DFT results

glassy La0.56Ba0.44O1.28 by r²SCAN+rVV10 (remark: a learned potential made the glass) → material density 5.806 g/cm3, E 51.376 GPa, average number of nearest neighbors per cation 5.779, bond length (mean) 2.549 Å, ΔE_form -3.288 eV/atom